1. hydroxylated monoclinic HfO2(-111), with 2.3 terminal OH and 2.3 bridging OH per nm², surface Hf atom (bonded to 6 O, and to F of the adsorbate; 1.9 Å below the adsorbate-free surface's top heavy atom; one of 2 alike) beside intact adsorbed octafluorocyclobutane, coverage 0.76 per nm²: r2SCAN on r2SCAN+rVV10 geometries Bader charge on Hf in the ground state 2.63 e, net Bader charge of the core-ionized hafnium atom, core-hole charge included 2.77 e, initial-state ΔBE(Hf 4f7/2) range across like atoms (max − min) 0.08 eV